First-principles data

palladium silver arsenide Pd₂AgAs in Fm3̄m, cubic by GAM (remark: without LO-TO splitting) => maximum zone-center phonon frequency (no LO-TO splitting) 178 cm^-1